Calculated properties

rev-vdW-DF2 predicts that a 5-layer stack of WS2 in AbA CaC AcA BaB AbA stacking (sites lettered from the bottom, anions in capitals) (remark: not checked against measurements) has a calculated band-gap energy of 1.05 eV.
LAK on r2SCAN geometries predicts that an O atom (bonded to 1 Ga and 3 Zn; 3.06 Å from the defect) at interstitial H (charge -1; as a hydroxyl; nearest metals Zn at 2.5 Å, Ga at 2.5 Å, In at 2.6 Å, Zn at 2.6 Å and Zn at 2.9 Å) in amorphous In-Ga-Zn-O (In:Ga:Zn = 1:3:6) (remark: such values missed their lab check; a learned potential made the glass; metals trap two of the electrons, and in HSE06 such forms are almost never as stable as charge +1; includes a lasting rearrangement of the glass; the sign means little, as η is near 1) has a C_Q (e²qQ/h) of ¹⁷O of -2.18 MHz.